First-principles data

| compound | case | method | remark | result |
|---|---|---|---|---|
| reaction AlH3(N(CH3)3)* → AlH2(N(CH3)3)* + H* on Al/Ni-terminated NiAl(110) precovered with 2.4 acac per nm² | 1.64 nm² cell, acac: acetylacetonate | harmonic transition-state theory on RPBE//rev-vdW-DF2 | may be too fast, as any rise to the separated fragments isn't counted | lg(k_fwd/s⁻¹) at 200 °C 11.1; lg(k_fwd/s⁻¹) at 300 °C 11.5; lg(k_fwd/s⁻¹) at 400 °C 11.8; log₁₀ of the reaction probability per gas-surface collision at 300 °C, without blocking by the layer -8.9 |
| decomposition of surface-bound CHC(CF)O to surface-bound CHC(C)O and fluorine adatom on Cu(111) | - | harmonic transition-state theory on r²SCAN+rVV10//rev-vdW-DF2 | the same calculation in rev-vdW-DF2 missed its lab check on barriers | lg(k_fwd/s⁻¹) at 200 °C 4.2; lg(k_fwd/s⁻¹) at 300 °C 5.8; lg(k_fwd/s⁻¹) at 400 °C 6.9; log10 kb (s⁻¹ per site, unit coverages) at 300 °C 3.5 |
| reaction AlH2(iPr-amd)* → AlH(iPr-amd)* + H* on Al-terminated θ-CuAl2(001) | iPr-amd: N,N'-diisopropylacetamidinate | harmonic transition-state theory on r²SCAN+rVV10//rev-vdW-DF2 | the same calculation in rev-vdW-DF2 missed its lab check on barriers | lg(k_fwd/s⁻¹) at 200 °C 6.1; lg(k_fwd/s⁻¹) at 300 °C 7.8; lg(k_fwd/s⁻¹) at 400 °C 8.9; log10 kb (s⁻¹ per site, unit coverages) at 300 °C 13.0; log10 of the reactive sticking coefficient at 300 °C 0.0 |
| decomposition of surface-bound BH2OH to surface-bound BHOH and hydrogen adatom on Mo(321) | - | harmonic transition-state theory on rev-vdW-DF2 | this method missed its lab check on barriers | lg(k_fwd/s⁻¹) at 200 °C 11.9; lg(k_fwd/s⁻¹) at 300 °C 12.2; lg(k_fwd/s⁻¹) at 400 °C 12.4; log10 kb (s⁻¹ per site, unit coverages) at 300 °C 6.6; log10 of the reactive sticking coefficient at 300 °C 0.0 |
| elementary step *Zn(acac) → *Zn + *acac over Ni(111) | acac: acetylacetonate | harmonic transition-state theory on rev-vdW-DF2 | this method missed its lab check on barriers | lg(k_fwd/s⁻¹) at 200 °C 7.7; lg(k_fwd/s⁻¹) at 300 °C 8.4; lg(k_fwd/s⁻¹) at 400 °C 8.8; log10 kb (s⁻¹ per site, unit coverages) at 300 °C 10.0 |
| reaction Ru(dmbd)(CO)3* → Ru(CO)3* + dmbd* on Ru(0001) precovered with 1.3 dmbd per nm² | 1.59 nm² cell, dmbd: 2,3-dimethylbutadiene | harmonic transition-state theory on rev-vdW-DF2 | this method missed its lab check on clean surfaces' barriers; a ligand is bound by another atom than usual; a lower path may have been missed; only an estimate, as no saddle converged; may be too fast, as any rise to the separated fragments isn't counted | lg(k_fwd/s⁻¹) at 200 °C 0.3; lg(k_fwd/s⁻¹) at 300 °C 2.9; lg(k_fwd/s⁻¹) at 400 °C 4.7 |
| decomposition of adsorbed CHOH to adsorbed CH and adsorbed OH on the Co(0001) surface | - | harmonic transition-state theory on RPBE//rev-vdW-DF2 | - | lg(k_fwd/s⁻¹) at 200 °C 6.4; lg(k_fwd/s⁻¹) at 300 °C 7.6; lg(k_fwd/s⁻¹) at 400 °C 8.5; log10 kb (s⁻¹ per site, unit coverages) at 300 °C 0.9 |
| formation of TiCpCl2* + Al(CH3)2Cl* from TiCpCl3* + Al(CH3)2* on the Al-terminated Al3Ti(110) slab | - | harmonic transition-state theory on rev-vdW-DF2 | this method missed its lab check on barriers; a lower minimum lies just before the saddle; further bonds break past the saddle | base-10 logarithm of the per-site forward rate constant in s⁻¹ at 200 °C and unit coverages 12.0; base-10 logarithm of the per-site forward rate constant in s⁻¹ at 300 °C and unit coverages 11.8; base-10 logarithm of the per-site forward rate constant in s⁻¹ at 400 °C and unit coverages 11.7 |
| ligand dissociation step *Al(N(CH3)2)3 → *Al(N(CH3)2)2 + *N(CH3)2 over the Al–Co-terminated CoAl (110) facet | - | harmonic transition-state theory on optB88-vdW//rev-vdW-DF2 | the same calculation in rev-vdW-DF2 missed its lab check on barriers; the program warned about an electronic state; the barrier may be far too high, as the path may not begin at the reactant's lowest pose | lg(k_fwd/s⁻¹) at 200 °C 5.6; lg(k_fwd/s⁻¹) at 300 °C 6.7; lg(k_fwd/s⁻¹) at 400 °C 7.5; log10 kb (s⁻¹ per site, unit coverages) at 300 °C 7.3; log10 of the reactive sticking coefficient at 300 °C 0.0 |
| decomposition of surface-bound CH3N to surface-bound CH2N and hydrogen adatom on Ir(111) | - | harmonic transition-state theory on optB88-vdW//rev-vdW-DF2 | the same calculation in rev-vdW-DF2 missed its lab check on barriers | lg(k_fwd/s⁻¹) at 200 °C 2.1; lg(k_fwd/s⁻¹) at 300 °C 4.0; lg(k_fwd/s⁻¹) at 400 °C 5.3; log10 kb (s⁻¹ per site, unit coverages) at 300 °C 5.3 |
| surface reaction RuO(OH)* + H* → RuO* + H2O* on the Ru/Si-terminated (110) surface of CsCl-type RuSi | - | harmonic transition-state theory on rev-vdW-DF2 | this method missed its lab check on barriers; the saddle is only one stage's, and another may be higher; the barrier may be too low, as DFT didn't follow the whole path; DFT didn't follow the whole path | base-10 logarithm of the per-site forward rate constant in s⁻¹ at 200 °C and unit coverages -0.3; base-10 logarithm of the per-site forward rate constant in s⁻¹ at 300 °C and unit coverages 2.2; base-10 logarithm of the per-site forward rate constant in s⁻¹ at 400 °C and unit coverages 3.9; log10 kb (s⁻¹ per site, unit coverages) at 300 °C 5.8 |
| reaction chd* → cyclo[CH2CHCHCHCHCH]* + H* on N/Ti-terminated TiN(100) | chd: 1,3-cyclohexadiene | harmonic transition-state theory on RPBE//rev-vdW-DF2 | the reactant is unbound in this method, so this means little | lg(k_fwd/s⁻¹) at 200 °C 1.5; lg(k_fwd/s⁻¹) at 300 °C 3.4; lg(k_fwd/s⁻¹) at 400 °C 4.8 |
| the reaction CNH2* → CNH* + H* on Si-terminated MnP-type RhSi(011) (axes b < a < c) | - | harmonic transition-state theory on RPBE//rev-vdW-DF2 | - | lg(k_fwd/s⁻¹) at 200 °C 2.6; lg(k_fwd/s⁻¹) at 300 °C 4.4; lg(k_fwd/s⁻¹) at 400 °C 5.7; log10 kb (s⁻¹ per site, unit coverages) at 300 °C 3.9 |
| reaction CH3N(CH3)CHC(CH3)O* → CH3N(CH)CH3* + CH3CO* on Ni-terminated δ-Ni2Si(100) (axes b < a < c) | - | harmonic transition-state theory on RPBE//rev-vdW-DF2 | - | lg(k_fwd/s⁻¹) at 200 °C 4.4; lg(k_fwd/s⁻¹) at 300 °C 6.3; lg(k_fwd/s⁻¹) at 400 °C 7.6; log10 kb (s⁻¹ per site, unit coverages) at 300 °C 2.4 |
| elementary step MoF3* → MoF2* + F* on β-Mo2N(001) (Mo/N termination) | - | harmonic transition-state theory on RPBE//rev-vdW-DF2 | - | lg(k_fwd/s⁻¹) at 200 °C 7.0; lg(k_fwd/s⁻¹) at 300 °C 8.0; lg(k_fwd/s⁻¹) at 400 °C 8.7; log10 kb (s⁻¹ per site, unit coverages) at 300 °C 7.8 |
| the reaction SiI* + H* → HI* + Si* on Si-terminated ZrSi2(021) (axes c < a < b) | - | harmonic transition-state theory on rev-vdW-DF2 | this method missed its lab check on barriers; a lower path, on which other bonds change too, may exist; only an estimate, as no saddle converged | base-10 logarithm of the per-site forward rate constant in s⁻¹ at 200 °C and unit coverages -3.4; base-10 logarithm of the per-site forward rate constant in s⁻¹ at 300 °C and unit coverages -0.5; base-10 logarithm of the per-site forward rate constant in s⁻¹ at 400 °C and unit coverages 1.6; log10 kb (s⁻¹ per site, unit coverages) at 300 °C 11.1 |